Computed values

Within r²SCAN+rVV10, the reaction Si2H6 → SiH3* + SiH3* on bare Si0.5Ge0.5(100), with buckled dimers (p(2×2)) (1.22 nm² cell) (remark: one random arrangement of the alloy) is found to have a Si–Ge separation at the saddle point for the bond that forms of 2.56 Å, a Si-Si separation at the saddle point (bond formed in the reaction) of 2.45 Å, a transition-state distance of the cleaved Si-Si bond of 2.54 Å and a lower bound on the imaginary frequency along the reaction coordinate at the transition state of 139 cm⁻¹. the elementary step *Ir(hfac)(CO)₂ → *Ir(CO)₂ + *hfac over Ir(211) (hfac: hexafluoroacetylacetonate) was studied in optB88-vdW//rev-vdW-DF2 (remark: this method puts whole depositions too far uphill), where its surface reaction energy ΔE, each adsorbate in its own cell equals -0.74 eV. the wet-etch step in which aqueous HF₂⁻ breaks the Si-N bond of the SiCN cluster model Si(CH₃)₂(NH₂)-NHSiH₃ (with 3 extra explicit water molecules and 1 M etchant, via an associative route other than the lowest route identified) was studied in ωB97M-V/SMD//B3LYP-D4 (remark: this method missed its lab check; ωB97M-V's Si-N barriers are far below those from measured etch rates), where its Gibbs free energy barrier at 25 °C (largest rise from the reactants or any preceding minimum) equals 89.9 kJ mol⁻¹. Within DFT (r2SCAN), gold substituting for hafnium in monoclinic HfZrO₄ [Pc] (+1 charge state, polar o-phase, Hf and Zr ordered on alternate (001) planes) (remark: such values missed their lab check) is found to have an O 1s EB(defective) − EB(pristine), initial state only, single atom, 3rd highest value of 3 kinds of site at 2.0 Å from the defect centre of 1.00 eV, an O 1s BE(defective) − BE(pristine), initial state only, single atom, 2nd highest value of 3 kinds of site at 2.0 Å from the defect centre of 1.31 eV, an initial-state ΔEB(O 1s) w.r.t. perfect crystal (mean of 2 atoms at r = 2.0 Å from defect center, highest-valued of 3 site types at this r) of 1.40 eV, an initial-state ΔEB(O 1s), defective minus perfect crystal, for a single atom 2.1 Å from the defect centre (lower signed value of 2 site types there) of 0.90 eV, an initial-state chemical shift of the oxygen 1s binding energy, referenced to the perfect lattice, for the atom with the higher value of 2 distinct kinds lying 2.1 Å from the centre of the defect of 0.97 eV and an initial-state chemical shift of the oxygen 1s binding energy for one atom 2.9 Å from the centre of the defect, referenced to the perfect lattice of -0.45 eV. Within DFT (r2SCAN), an O atom (neighbours Ga at 1.82 Å (which has 4 O), Zn at 1.88 Å (4 O), Zn at 2.01 Å (4 O), Ga at 2.22 Å (5 O); 3.53 Å from the defect) at an O vacancy (charge +2; the missing O was bonded to 2 In and 2 Zn; nearest metals Zn at 1.8 Å, Zn at 2.1 Å, In at 2.3 Å, In at 2.7 Å and Ga at 3.3 Å) in amorphous In-Ga-Zn-O (In:Ga:Zn = 2:1:1) (remark: not checked against measurements; a learned potential made the glass; includes a lasting rearrangement of the glass; without the cell's charged background, about 0.2 eV higher per unit of positive charge; with the core hole its sign may differ) is found to have an O 1s BE shift (initial state only) vs. mean O BE of the defect-free film of 0.07 eV and an initial-state ΔBE(O 1s) vs. the same atom without the defect of -0.39 eV. Within DFT (LDA), wz-GaN with a cation-site Y concentration of 25% (0 GPa, Ga₃₆Y₁₂N₄₈ quasirandom supercell, single configuration) (remark: not checked against measurements) is found to have a static relative permittivity εr normal to c at constant strain of 11.37 and a static relative permittivity εr along c at constant strain of 14.09. Within HISS, strontium substituting for hafnium in baddeleyite-type HfO₂ (total spin moment of 0 μB in the 0 charge state and 1 μB in the -1 charge state, with a metastable structure in the -1 charge state) (remark: one charge is never the lowest (negative U)) is found to have a ΔQ (0/-1) of 6.43 amu^½ Å and a maximum displacement of any atom between the q = 0 and q = -1 geometries of 1.10 Å. the reaction MoO2Cl2* + H* → MoO2Cl* + HCl* on Mo/Si-terminated tetragonal MoSi2(110) was studied in rev-vdW-DF2 (remark: this method missed its lab check; probably too high; only an estimate, as no saddle converged), where its activation energy Ea (reference: reactants adsorbed separately) equals 1.65 eV. the N + Os system (two neutral atoms in free space) (lowest electronic state found, relative to the separated-atom limit) was studied in scalar-relativistic PBE0 (remark: not checked against measurements), where its interaction energy at a separation of 0.2 Å equals 8346.3 eV, its interaction energy at a separation of 0.25 Å equals 5117.3 eV, its interaction energy at a separation of 0.3 Å equals 3332.3 eV, its interaction energy at a separation of 0.35 Å equals 2232.4 eV, its interaction energy at a separation of 0.4 Å equals 1538.8 eV and its interaction energy at a separation of 0.45 Å equals 1092.7 eV. Within LAK on r²SCAN geometries, a Ga atom (neighbours O at 1.82, 1.87 and 1.90 Å; nearest metal Zn at 3.06 Å; 1.62 Å from the defect) with the most spin in its sphere at an O vacancy (charge +1; the missing O was bonded to 1 In, 1 Ga and 2 Zn; nearest metals Ga at 1.6 Å, In at 2.1 Å, Zn at 2.5 Å, Zn at 2.5 Å and Zn at 3.7 Å) in amorphous phase of InGaZnO₄ (3 K/ps quench) (remark: a learned potential made the glass; this form is never the stable one in HSE06) is found to have a spin-up minus spin-down s-electron count in the atomic PAW sphere of 0.123 electrons, an on-site p spin magnetisation within the PAW radius of 0.115 electrons and a spin-up minus spin-down d occupation in the atom's PAW sphere of 0.003 electrons. A freestanding 0.54-nm-thick (111)-oriented thin film of cubic RhSi [P2₁3] (thickness: 8 atomic layers, faces: nonequivalent, top termination: Rh, cut 0.81 Å above the next Si layer, T: 300 K, current direction: [10-1], projection: atomic spheres) was studied in DFT (r2SCAN), where its ballistic conductance projected onto layer 7 from the top (Rh), normalised to the total equals 32.7 % and its ballistic conductance projected onto layer 8 from the top (Si), normalised to the total equals 2.7 %. Within optB88-vdW//rev-vdW-DF2, CH₃N/C54-TiSi₂(111) (Si-terminated) (remark: the same calculation in rev-vdW-DF2 missed its lab check) is found to have an E_form (ref. CH₄(g), NH₃(g), H₂(g)) of 0.21 eV. Within r²SCAN-D4//ωB97X-D3(BJ), the gas-phase abstraction Ta((CH3)3CN)(N(CH3)2)3 + H → Ta(CH3C(CH2)(CH3)N)(N(CH3)2)3 + H2 (remark: the same calculation in ωB97M-V missed its lab check on transition metals' reaction enthalpies) is found to have a ΔHr(T = 298 K) of -21.0 kJ mol⁻¹. Within scalar-relativistic LDA, the B + I system (two neutral atoms in free space) (lowest electronic state found, relative to the separated-atom limit) (remark: not checked against measurements) is found to have an interaction energy at a separation of 0.2 Å of 5118.8 eV, an interaction energy at a separation of 0.25 Å of 3199.9 eV, an interaction energy at a separation of 0.3 Å of 2108.2 eV, an interaction energy at a separation of 0.35 Å of 1462.8 eV, an interaction energy at a separation of 0.4 Å of 1060.1 eV and an interaction energy at a separation of 0.45 Å of 789.0 eV. hexagonal Ru₂B₃ [P6₃/mmc] (r²SCAN geometry) was studied in LAK, where its average carrier speed at the Fermi level equals 7.35 ×10⁵ m/s. HNMe2 adsorbed on amorphous SiO2 with 2.1 OSiMe3 and 2.1 OH per nm² (coverage 0.69 × 10¹⁴ cm⁻², molecular state) was studied in r²SCAN+rVV10 (remark: distant slab atoms move, so it may depend on the cell's size; one small patch, and a learned potential made the glass; the surface is metastable, as it has a lower form), where its net Bader charge of the adsorbate equals 0.10 e and its ΔE_vac on adsorption equals -0.31 eV.